orthorhombic HfZrNb2O8 [Amm2, no. 38]; r2SCAN (remark: doubtful: the average over energy may be far from the value at the Fermi level itself, and can even change the other way); density of states within about 0.4 eV of the Fermi energy: 0.565 states/eV per atom
cubic V3Sb7 [Im-3m, no. 229]; PBEsol; density of states within about 0.4 eV of the Fermi energy: 0.910 states/eV per atom